RuCl3 adsorbed on Ru(0001) by detailed balance with unit sticking on rev-vdW-DF2 (remark: this method missed its lab check on binding energies; some starts fell apart, so it may be short-lived) => log10 of the rate constant for desorption in s⁻¹ at 200 °C -37.4, log10 of the rate constant for desorption in s⁻¹ at 300 °C -27.8, log10 of the rate constant for desorption in s⁻¹ at 400 °C -21.1
lanthanum-doped wurtzite AlN (16.7% of cation sites), film orientation (0001), biaxial strain +2%, one Al40La8N48 SQS, switching path: uniform, via layered hexagonal by r2SCAN+rVV10 (remark: not checked against measurements) => energy barrier to polarisation reversal, ΔE_b 350.7 meV per formula unit, energy of the switched state relative to the initial state, with the dopant sites unchanged 9.9 meV per formula unit, P_sp (half the switching charge along c) 113.9 μC/cm2
wurtzite AlN (space group P63mc), C on N's site next to a vacancy of N, charge -1, spin 1/2, about Cs symmetry, nucleus: Al with 4 N at 1.87 to 1.89 Å, 5.95 Å from the atom with the most spin by DD-PBE0 on HSE06 geometries => ²⁷Al quadrupolar coupling constant 1.13 MHz, atomic spin population (Voronoi partitioning) 0.009 electrons
interstitial F in non-crystalline In-Zn oxide of metal ratio In:Zn = 5:1, site occupied as fluoride at defect charge -1, In cations 2.19, 2.25 and 2.34 Å from F, electron chemical potential at the CBM, ½F2 reference state by HSE06 (relaxed in HSE06) (remark: a learned potential made the glass; not checked against measurements; one site in one model) => energy required to form the defect in charge state -1 -2.64 eV
CrBr2 + Br⁻ channel of DEA to gaseous CrBr3 by CCSD(T)//ωB97X-D3(BJ) (remark: not checked against measurements; some of this molecule's thresholds have a large triples correction) => reaction threshold energy from thermochemistry at 0 K -0.99 eV
electron-impact fragmentation of RuS3 gas into a rearranged RuS2⁺ cation and the atomic anion S⁻ by ωB97M-V//ωB97X-D3(BJ) (remark: not checked against measurements; unsure, as CCSD(T) disagrees; the double hybrid and the other functionals disagree; spin-contaminated) => reaction threshold energy from thermochemistry at 0 K 8.89 eV
non-crystalline In-Si oxide with In and Si in a 14:1 molar ratio by TASK (remark: a learned potential made the glass; not checked against measurements) => ⟨m_e*⟩ 0.252 m_0
Al_Zr–V_O pair at the 180° domain wall lying in the (100) plane of the polar o-phase (Pca2₁) of ZrO2, with the tetragonal pattern reversed and the polar layers in register, charge +1, defect at (0, 0, 0) and (-0.25, -0.25, 0.25) of the non-polar parent's cell, 3-fold O site, one defect per 51 Å² of wall by r2SCAN+rVV10 (remark: not checked against measurements; the wall slides freely from some places; uncorrected for its images' field, which can attract the wall) => defect binding energy at the domain wall, where positive values favor binding 0.648 eV
A-La2O3, La-site Al (AlLa), ground-state structure at each charge state q by r2SCAN (remark: the supercell may bias an open shell's anisotropy; unreliable, as a carrier is only weakly bound; not checked against measurements) => gradient of formation energy against tensile biaxial strain, (001) plane, charge -1, p-type limit (E_F at VBM) 143 meV/%, strain derivative of the defect formation energy for uniaxial stress along [100] (tensile strain positive), charge state -1, E_F at the VBM, minimum over defect orientations 18 meV/%, maximum strain derivative of the defect formation energy over orientations, uniaxial tension along [100], charge state -1, Fermi level at the VBM 32 meV/%
m-phase HfO2(010) film between TiN(001) contacts with 3.7 added oxygen atoms per square nanometer, Hf atom (bonded to 7 O at 2.16 to 2.30 Å and 1 C at 2.25 Å; bonded to the added C; 3.1 Å into the monoclinic HfO2(010) from the electrode's outer plane) at C on O's site (2.2 Å into the monoclinic HfO2(010) from the electrode's outer plane) in a stack by LAK ΔSCF on r2SCAN geometries (remark: atoms' shifts narrowly missed their lab check; one small model of the interface; the shift's zero is unsure by a few tenths of an eV; the frozen core made Hf's shifts 21% too large in test molecules) => ΔBE(Hf 4f) vs. the defect-free m-HfO2(010) mean at 3–5.5 Å from the metal -0.26 eV
removal of one oxygen atom from an isolated SbO2 molecule to leave SbO by ωB97M-V//ωB97X-D3(BJ) (remark: not checked against measurements) => bond cleavage energy at 0 K 3.02 eV
InGaZnO4 (amorphous, low density, 5.53 g/cm³), Ga atom (neighbours O at 1.83, 1.85 and 1.90 Å; nearest metal Zn at 2.87 Å; 1.69 Å from the defect) with the most spin in its sphere at an O vacancy (charge +1; the missing O was bonded to 1 In, 1 Ga and 1 Zn; nearest metals Ga at 1.7 Å, Zn at 1.9 Å, In at 2.3 Å, Ga at 2.8 Å and Ga at 3.3 Å) by r2SCAN (remark: a learned potential made the glass; this form is never the stable one in HSE06) => s-orbital spin population in the atom's PAW sphere 0.082 electrons, spin-up minus spin-down p occupancy of the atom's PAW sphere 0.097 electrons, atomic d spin population ρ_d within the PAW radius 0.010 electrons
gaseous YI⁻, doublet, anion of: yttrium monoiodide by ωB97X-D3(BJ) => d(Y–I) 2.864 Å
bixbyite In2O3 (space group Ia-3), Mg–vacancy defect pair (MgIn–VIn), charge 0, spin 1, on the In site with 6 O at a mean 2.18 Å and the In site with 6 O at a mean 2.19 Å, about C1 symmetry, nucleus: In with 5 O at 2.08 to 2.18 Å, 3.62 Å from the atom with the most spin by PBEsol on HSE06 geometries => quadrupolar coupling constant C_Q of ¹¹⁵In 332 MHz, atomic spin population (Voronoi partitioning) 0.003 electrons
gas-phase dissociative ionization e⁻ + SnH(NMe2) → Sn(NMe2)⁺ + H + 2 e⁻ by PBE0-D3(BJ)//ωB97X-D3(BJ) (remark: not checked against measurements) => reaction threshold energy from thermochemistry at 0 K 8.96 eV
gaseous Ti(hmds)(OMe)3, hmds: bis(trimethylsilyl)amido by PBE0-D3(BJ) => magnitude of the dipole moment 1.13 D, HOMO level -6.88 eV, calculated HOMO/LUMO gap, ΔE_H-L 6.03 eV, zero-point vibrational energy 930.1 kJ mol⁻¹, S°_298 760 J/(mol K), ω of the strongest IR band (harmonic) 885 cm⁻¹
gas-phase reaction Ru(chd)(CO)2 + Si(OH)2(OSiH3)2 → RuH(OSi(OH)(OSiH3)2)(chd)(CO)2, second reactant: a molecular model of a geminal silanol; surface modeled: silica; chd: 1,3-cyclohexadiene by ωB97X-D3(BJ) => net charge on the Ru atom in reactant 1 by Hirshfeld partitioning 0.30 e, reacting H-O bond distance in reactant 2 0.96 Å, BO_Mayer(H–O) of the reacting bond in reactant 2 0.93
gaseous SiCl3(dmae), name: trichloro(2-dimethylaminoethoxy)silane by ωB97M-V//ωB97X-D3(BJ) => cation relaxation energy (E_relaxed − E_neutral geometry) -0.90 eV
H-covered Si(001)-2×1, reaction Cl(g) + H* → HCl(g) (abstraction by a radical) at a surface Ge atom next to Si, 2.36 nm² cell by HSE06-D3(BJ)//r2SCAN+rVV10 with a ωB97M-V cluster correction (remark: r2SCAN+rVV10 missed its lab check on barriers; no saddle was found) => energetic span δE, max(E_j − E_i) with state j after state i, desorption included 0.19 eV
Al2O3 on (0001)-oriented Al0.25Ga0.75N, Al atom (bonded to 3 O at 1.78 to 1.88 Å and 1 N at 1.89 Å; 3.5 Å from the defect's centre; 0.9 Å into the amorphous Al2O3 from the interface at the N face (000-1) of Al0.25Ga0.75N) at an O vacancy (charge +2; 2.9 Å into the amorphous Al2O3 from the interface at the N face (000-1) of Al0.25Ga0.75N) in a stack by PBEsol ΔSCF on HSE06 geometries (remark: atoms' shifts narrowly missed their lab check; one small model of the interface; the glass has partly ordered; includes a wider rearrangement of the stack; atoms move off their sites; the frozen core made Al's shifts 12% off in test molecules) => defect-induced shift in the Al 2p binding energy of the same atom 1.46 eV, Al 2p chemical shift due to initial-state effects, relative to the same atom in the defect-free system 1.50 eV, final-state relaxation contribution to the Al 2p BE shift vs. the same atom with no defect -0.04 eV
gaseous InMe(iPr), name: isopropyl(methyl)indium by CCSD(T)//ωB97X-D3(BJ) (remark: not checked against measurements) => IP_vert 6.58 eV, adiabatic ionization energy 5.72 eV, E(neutral) − E(anion) with both at the neutral equilibrium geometry 0.97 eV, adiabatic EA 1.36 eV, first VDE of the corresponding monoanion 1.55 eV
Si, Hf interstitial (Hf(i)), charge +2, spin 1, about C3v symmetry, nucleus: Si with 4 Si at 2.35 to 2.52 Å and 1 Hf at 2.78 Å, 2.78 Å from the atom with the most spin, mean of 3 alike by DD-PBE0 on HSE06 geometries (remark: the ground state is unsure; the isotropic part lacks core polarization) => A_iso(²⁹Si) 3.06 MHz, anisotropic ²⁹Si hyperfine constant b (A∥ = a + 2b) -2.16 MHz
low quartz (SiO2), S–Zr defect pair (SO–ZrSi), charge 0, atom: S with 1 Si at 2.05 Å and 1 Zr at 2.40 Å, part of the defect by PBEsol ΔSCF on r2SCAN geometries (remark: such values missed their lab check, which had only other elements) => S 2p BE shift referenced to the sulfur-on-oxygen defect with charge 0 -0.59 eV
gas-phase reaction LaCl3(NMe3) → LaCl3 + NMe3 by a collision-limit estimate on ωB97M(2)//PBE0-D3(BJ) (remark: not checked against measurements) => common logarithm of an upper bound on the high-pressure-limit rate constant in s⁻¹ at 200 °C 2.7, common logarithm of an upper bound on the high-pressure-limit rate constant in s⁻¹ at 300 °C 5.5, common logarithm of an upper bound on the high-pressure-limit rate constant in s⁻¹ at 400 °C 7.5
rhombohedral AlLaO3 (space group R-3c), missing La atom (VLa), ground-state structure at each charge state q by HSE06 (remark: rough, as the host's stress is far from linear; the supercell may bias an open shell's anisotropy; not checked against measurements) => hydrostatic strain-induced shift in formation energy for charge state q = -1 at ΔV/V = -1.5%, with E_F at the valence band maximum -2 meV, hydrostatic strain-induced shift in formation energy for charge state q = -1 at ΔV/V = +1.5%, with E_F at the valence band maximum -6 meV, E_form(ε_biax = +2%) − E_form(ε_biax = 0), (001) plane, q = -1, E_F = E_V -107 meV, formation energy at -1% strain under [100] uniaxial stress relative to the unstrained crystal, charge state -1, energetically most favourable orientation, Fermi level at the valence band maximum -101 meV, formation energy at +1% strain under [100] uniaxial stress relative to the unstrained crystal, charge state -1, energetically most favourable orientation, Fermi level at the valence band maximum -24 meV
the aqueous equilibrium [Ga(H2O)6]³⁺ + Cl⁻ ⇌ [GaCl(H2O)5]²⁺ + H2O by r2SCAN-D4/SMD//B3LYP-D4 with 12 explicit outer waters (remark: the same calculation in ωB97M-V/SMD missed its lab check; the method's mean absolute error on like measurements is 1.9 log units) => log10 K_assoc at T = 25 °C -4.1
Nb (space group Im-3m), jump of one solute Rh atom into a neighboring Nb vacancy, 2.86 Å jump with fractional vector 0.5, 0.5, 0.5 by PBEsol (remark: not checked against measurements) => migration energy E_m 1.29 eV
the reaction SiF4* → SiF3* + F* on Si-terminated Mo3Si(110) by rev-vdW-DF2 => silicon-fluorine distance in the activated complex (bond being broken) 2.03 Å, abs(ν_imag) at the TS, rigid slab 135 cm⁻¹, q_Bader(ads) at the TS -0.84 e, E_ZPE(TS) − E_ZPE(IS) -0.05 eV
otherwise hydrogen-covered silicon (001)-(2×1) surface with a germanium top layer, reaction SnH2* → Sn* + H2(g) (elimination from an adsorbed fragment; the group's H leaves with one of its own H atoms) bridging neighbouring atoms of two dimers in one row (Ge and Ge), surface cell area 2.36 nm² by transition-state theory on HSE06-D3(BJ)//r2SCAN+rVV10 with a ωB97M-V cluster correction (remark: not checked against measurements) => log10 k (k in s⁻¹) at 400 °C 0.2, log10 k (k in s⁻¹) at 600 °C 3.2, log10 k (k in s⁻¹) at 800 °C 5.2, log10 k (k in s⁻¹) at 1000 °C 6.5
organosilicate glass (SiCOH) with one methyl group to each Si (modelled as Si22C22O33H66), reaction Si-CH3 + HCl → Si-Cl + CH4 of one molecule with one Si-CH3 bond, at one 1.84 Å bond picked as typical, with the attacked Si bonded to 3 O and 1 C, and the leaving C to 3 H and 1 Si at angles of 110°, 111° and 112° to the bond by rev-vdW-DF2 on r2SCAN+rVV10 geometries (remark: the same calculation in r2SCAN+rVV10 missed its lab check on reaction energies; the glass is a bond-switching model) => overall reaction energy from the separated molecule and glass to the reacted glass and gaseous by-product (negative if exothermic) -1.06 eV
HfO2 (space group Pca21), interstitial Mn, in the lowest form on its migration path by PBEsol (remark: depends on the cell's size; the supercell may bias an open shell's anisotropy; not checked against measurements) => lowest eigenvalue of the elastic dipole tensor in charge state +3, with the Fermi level at the VBM (positive for lattice expansion) 12.1 eV, second-largest principal value of the elastic dipole tensor P_ij at q = +3 with the Fermi level at the valence band edge (positive sign for expansion) 13.2 eV, P_1 in the +3 charge state for E_F = E_v (elastic dipole principal values ordered P_1 ≥ P_2 ≥ P_3, positive for dilatation of the crystal) 28.9 eV
gaseous Hf(OMe)3⁻, singlet, anion of: trimethoxohafnium by ωB97X-D3(BJ) => Hirshfeld charge of the hafnium atom 0.11 e, net Hirshfeld charge per methoxo group -0.37 e